[rev-vdW-DF2 + harmonic transition-state theory] carbon outdiffusion at the molybdenum (110) surface, 1.8 C/nm², most stable site at 2.15–4.3 Å depth → most stable site at depth ≤ 2.15 Å: log10 of the rate constant in s⁻¹ (200 °C) = -2.8, log10 of the rate constant in s⁻¹ (300 °C) = 0.0, log10 of the rate constant in s⁻¹ (400 °C) = 1.9
[PBEsol] AlN:Sc (16.7 cat%), layered hexagonal structure with the layers fixed flat, epitaxially strained to the (0001) plane of the wurtzite phase at +3% biaxial strain, single Al40Sc8N48 SQS (remark: not checked against measurements): lattice constant a = 3.283 Å, lattice constant c = 4.305 Å
[LAK on r²SCAN geometries] amorphous phase of In-Ga-Zn-O with 1:2:1 cation stoichiometry, O atom (bonded to 2 In, 1 Ga and 1 Zn; 2.93 Å from the defect) at an O vacancy holding one H (charge +1; as H on metal; the missing O was bonded to 1 Ga and 3 Zn; nearest metals Zn at 1.7 Å, Zn at 1.9 Å, Zn at 2.1 Å, Ga at 2.7 Å and In at 3.5 Å) (remark: such values missed their lab check; a learned potential made the glass): quadrupole coupling C_Q of ¹⁷O = -2.09 MHz
[ωB97M-V with measured sublimation enthalpies and rev-vdW-DF2's formation energy of the solid] reaction TiCpCl3(g) + 7/4 Si2H6(g) → TiSi2(s) + 3/2 SiCl2(g) + 5/2 C2H4(g) + 11/4 H2(g) (remark: this method missed its lab check): reaction enthalpy at 298 K = 1.33 eV